AsSe2 (space group C2/m), at 2 GPa / ωB97X / calculated Eg (direct) 5.489 eV
VMo8 (space group I4/mmm), +0.8% biaxial strain in the (001) plane / r2SCAN meta-GGA / cell parameter a 9.468 Å / lattice parameter c 3.117 Å / crystal density 9.728 g/cc / mean nearest-neighbour distance 2.711 Å / shortest V–X distance (X in the first shell) 2.709 Å / longest V–neighbour distance in the first coordination sphere 2.709 Å
Nb2TiMo (space group No. 123), lattice parameters set to Nb2WMo values / r2SCAN meta-GGA / mean nearest-neighbour distance 2.773 Å / ⟨dNN⟩ (Ti site, 8-fold coordination) 2.833 Å
Ba2CdSe3 (space group No. 62), lattice parameters set to Ba2CdS3 values / DFT (PBEsol) / calculated Eg (direct) 1.674 eV